Computed values

r2SCAN+rVV10 with HSE06 band edges predicts that Fm-3m ScS(100) on Cmc21 Y3GaO6(110) (remark: this method failed a lab check: a barrier's change between two metals on one substrate) has an electron barrier height of 1.02 eV and a hole barrier height of 4.41 eV.

r2SCAN+rVV10 with HSE06 band edges gives Fm-3m Ag(100) on F-43m BeTe(100), fit 2 (remark: this method failed a lab check: a barrier's change between two metals on one substrate) an electron barrier height of 1.87 eV and a hole barrier height of 0.511 eV.

r2SCAN+rVV10 with HSE06 band edges gives MoSi₂(101) deposited on monoclinic Ga₂O₃(100) (remark: this method failed a lab check: a barrier's change between two metals on one substrate) an electron barrier height of 0.116 eV and a hole barrier height of 4.05 eV.

r2SCAN+rVV10 with HSE06 band edges predicts that Au(110) deposited on ZnSe(110) (remark: this method failed a lab check: a barrier's change between two metals on one substrate) has an electron barrier height of 1.17 eV and a hole barrier height of 1.17 eV. Experimentally, Au on ZnSe has a Schottky barrier for electrons of 1.36 eV (298 K, vacuum-cleaved surface, photoresponse) and a Schottky barrier for holes of 1.34 eV (interface Fermi level relative to valence-band maximum).

r2SCAN+rVV10 with HSE06 band edges predicts that In(101) deposited on CuScS₂(112̄0), lattice match 2 (remark: this method failed a lab check: a barrier's change between two metals on one substrate) has an electron barrier height of 0.667 eV and a hole barrier height of 1.18 eV.

r2SCAN+rVV10 with HSE06 band edges gives SrRuO₃(100) deposited on BP(110) (remark: this method failed a lab check: a barrier's change between two metals on one substrate) an electron barrier height of 1.39 eV and a hole barrier height of 0.564 eV.

r2SCAN+rVV10 with HSE06 band edges gives Fd-3m MgCu2(110) on Pm-3m BaSnO3(110) (remark: this method failed a lab check: a barrier's change between two metals on one substrate) an electron barrier height of -0.395 eV and a hole barrier height of 2.98 eV.

r2SCAN+rVV10 with HSE06 band edges predicts that Zr(101̄1) deposited on BAs(110) (remark: this method failed a lab check: a barrier's change between two metals on one substrate) has an electron barrier height of 1.04 eV and a hole barrier height of 0.713 eV.

r2SCAN+rVV10 with HSE06 band edges predicts that the Hf(101̄0)/MoTe₂ monolayer contact (remark: this method failed a lab check: a barrier's change between two contacts, against spectra) has an electron barrier height of 0.747 eV and a hole barrier height of 0.629 eV.

r2SCAN+rVV10 with HSE06 band edges gives β-W(111) deposited on Ge(111) (remark: this method failed a lab check: a barrier's change between two metals on one substrate) an electron barrier height of 0.633 eV and a hole barrier height of 0.0377 eV. In experiments on W on Ge, the Schottky barrier for electrons is 0.48 eV (300 K, n-type, highest reported value).

r2SCAN with HSE06 band edges gives the Y/InAlAs₂(110) interface (remark: this method failed a lab check: a barrier's change between two contacts on one III–V crystal; this method failed a lab check: a barrier's change between two nitrides or other such compounds on Si or Ge) an electron barrier height of 0.261 eV and a hole barrier height of 1.10 eV.

r2SCAN+rVV10 with HSE06 band edges predicts that In(001) deposited on KBr(100) (remark: this method failed a lab check: a barrier's change between two metals on one substrate) has an electron barrier height of 2.56 eV and a hole barrier height of 2.95 eV.

r2SCAN+rVV10 with HSE06 band edges predicts that a W(110)/scheelite-structured CaWO₄(001) stack has an electron barrier height of 1.35 eV.

r2SCAN+rVV10 with HSE06 band edges gives NbGa₃(001) deposited on SrTiO₃(100) (remark: this method failed a lab check: a barrier's change between two metals on one substrate) an electron barrier height of 0.460 eV and a hole barrier height of 2.88 eV.

r2SCAN+rVV10 with HSE06 band edges gives LiZn(111) deposited on CdF₂(110), lattice match 2 (remark: this method failed a lab check: a barrier's change between two metals on one substrate) an electron barrier height of 0.0501 eV and a hole barrier height of 5.17 eV.

r2SCAN+rVV10 with HSE06 band edges gives VTc(111) deposited on CdF₂(111) (remark: this method failed a lab check: a barrier's change between two metals on one substrate) an electron barrier height of 0.0358 eV and a hole barrier height of 5.19 eV.